| compound | case | functional | remark | ΔBE(O 1s) relative to the O mean in the defect-free film [eV] |
|---|---|---|---|---|
| amorphous InGaZnO4 | O atom (neighbours Ga at 1.85 Å (which has 4 O), Zn at 2.00 Å (4 O), In at 2.09 Å (6 O), Zn at 2.14 Å (5 O); 2.42 Å from the defect) at interstitial H (charge -1; as H on metal; nearest metals Zn at 1.6 Å, Zn at 1.7 Å, Ga at 2.5 Å, Ga at 2.8 Å and In at 3.5 Å) | r²SCAN ΔSCF | not checked against measurements; a learned potential made the glass; usually not the lowest form at this charge; includes a lasting rearrangement of the glass; without the cell's charged background, about 0.2 eV higher per unit of positive charge | -0.09 |